DFT results

Formula	Space group	System	Method	Ionization potential [eV]
(110)-oriented Ag2GaInTe4 surface	I-4	outermost layer Te, subsurface AgIn, from the bulk band edges	r2SCAN+rVV10	5.2